{"compound": "rhombohedral TiMo2B6", "space_group": "R-3m", "method": "r2SCAN meta-GGA", "net magnetic moment [μB/atom]": 0.00}
{"compound": "orthorhombic TiNb6S8", "space_group": "Pmma", "method": "a learned potential, on a structure that the potential relaxed and DFT didn't", "volume by a learned potential, on a structure that it relaxed and DFT didn't [Å³ per atom]": 16.03, "formation energy by a learned potential, on a structure that it relaxed and DFT didn't [eV per atom]": -1.239, "energy above rivals by a learned potential, on a structure that it relaxed and DFT didn't [meV per atom]": 34}
{"compound": "Se impurity in Al27Ga21N48", "method": "VASP (PBEsol, Makov-Payne)", "(+/−) depth [eV]": -0.573, "optical ionisation energy [eV]": 0.0521}
{"compound": "tetragonal Ba2FeO4", "space_group": "I4/mmm", "method": "r2SCAN+U, harmonic", "lowest optical phonon at Γ (negative if imaginary) by r2SCAN+U [cm⁻¹]": 100, "highest phonon at Γ without the LO shift by r2SCAN+U [cm⁻¹]": 464, "lowest phonon among the waves that double the cell (negative if imaginary) by r2SCAN+U [cm⁻¹]": -445, "most imaginary phonon (negative, or 0 if there is none) by r2SCAN+U [cm⁻¹]": -445, "top of the phonon spectrum by r2SCAN+U [cm⁻¹]": 543}